DFT results

| compound | symmetry | case | theory | remark | result |
|---|---|---|---|---|---|
| electron-induced loss of a singly charged bromine cation from gas-phase SiHBrI leaving neutral SiHI and 2 free electrons | - | - | B2GP-PLYP-D3(BJ)//ωB97X-D3(BJ) | not checked against measurements | thermodynamic energy threshold E_thr at 0 K 14.35 eV |
| Si(110), with one H on each top Si atom, after replacing 2.4 H per nm² by Cl | - | 1.25 nm² cell | rev-vdW-DF2//r²SCAN+rVV10 | r2SCAN+rVV10 missed its lab check on level shifts | vacuum-level shift ΔE_vac from the unmodified surface, with the slab-interior potential as reference 0.46 eV |
| beta-N4Si3 | No. 176 | C atom occupying a N lattice site (C_N), charge 0, spin 1/2, on the N site with 3 Si at a mean 1.73 Å, about C3h symmetry, nucleus: Si with 3 N at 1.73 to 1.74 Å and 1 C at 1.81 Å, 1.81 Å from the atom with the most spin, mean of 3 alike | PBEsol on HSE06 geometries | - | ∫(ρ↑ − ρ↓) dV over the atom's Voronoi cell 0.020 electrons |
| the aqueous equilibrium [Sc(H2O)7]³⁺ + C3H2O4²⁻ ⇌ [Sc(C3H2O4)(H2O)4]⁺ + 3 H2O | - | ligand, in any protonation state: malonate | ωB97M-V/SMD//B3LYP-D4 with 12 explicit outer waters | this method missed its lab check; the method's mean absolute error on like measurements is 1.8 log units | lg K for complex formation at 25 °C 12.0; standard Gibbs energy of reaction (ΔrG°) at 25 °C -68.2 kJ mol⁻¹ |
| adsorbed PH3 on a bare monoclinic ZrO2 (-111) surface | - | molecular adsorption, coverage 0.75 nm⁻² | HSE06-D3//r²SCAN+rVV10 | not checked against measurements | electronic adsorption energy ΔE_ads, exothermic negative -0.82 eV |
| amorphous Al2O3 with 7.2 F per nm² | - | N atom (bonded to 2 C and Si, and to Al of the surface) of intact adsorbed SiMe3(NMe2), coverage 0.90 per nm² | HSE06 ΔSCF on r²SCAN+rVV10 geometries | not checked against measurements; one small patch, and a learned potential made the glass; the surface is metastable, as it has a lower form; a bond of the surface opens | shift in nitrogen 1s binding energy from its value for N bonded to 2 C and one Si in N,N-dimethyltrimethylsilylamine vapour 2.48 eV |
| Ge | Fd-3m | S on Ge's site at the extrinsic stacking fault on (111), charge 0 | HSE06 on r²SCAN geometries (VASP) | not checked against measurements; the reference site may not be converged; a lower structure may be missing | ΔE_seg (site adjacent to the fault plane, nearest position, negative = segregation favored) -0.174 eV; segregation energy at the lowest-energy site near the fault (negative = bound) -0.363 eV |
| Al(CH3)2Cl + SiH2Cl2 → Al(SiHCl2)(CH3)Cl + CH4 (silylation, gas phase) | - | - | r²SCAN-D4//ωB97X-D3(BJ) | not checked against measurements | ΔH‡(298 K) relative to separated reactants on the singlet surface 114.3 kJ mol⁻¹ |
| first transition state in the aqueous cleavage of the Si-N bond of Si(NHSiH3)F2-NHSiH3 (a cluster model of silicon nitride) by F⁻ | - | 3 further explicit waters, etchant at 1 mol/L, associative path; at this point: Si-O forms and H transfer | ωB97M-V/SMD//B3LYP-D4 | - | WBI(Si–N_leaving) 0.81; charge of the central Si in Knizia's intrinsic atomic orbital scheme 1.91 e; partial charge on the leaving nitrogen from intrinsic atomic orbital analysis -1.21 e; WBI of the forming Si–O bond 0.16 |
| SiH3(NiPr2) adsorbed on a free monolayer of MoS2, with one top S in 16 missing | - | coverage 0.72 per nm², intact | rev-vdW-DF2//r²SCAN+rVV10 | not checked against measurements | electronic adsorption energy ΔE_ads, exothermic negative -0.53 eV |
| bare Mo(110) surface | - | Ti atom (bonded to 4 Cl, and to 2 Mo of the surface) of intact adsorbed TiCl4, at a coverage of 0.89/nm² | r²SCAN on r²SCAN+rVV10 geometries | partly dissociated, with a bond stretched by over 18%; at best metastable, as a reacted form is lower | Bader charge on Ti in the ground state 1.39 e; Bader charge on Ti in the core-hole state, including the charge of the hole 1.03 e; gain in QTAIM electron population of the adsorbate due to the core hole (exaggerates the charge transfer) 1.27 |
| the gas-phase dissociation imidazole → C3H3N2 (SMILES C1=CN=C[N]1) + H | - | - | r²SCAN-D4//ωB97X-D3(BJ) | not checked against measurements | BDE(0 K) 3.97 eV |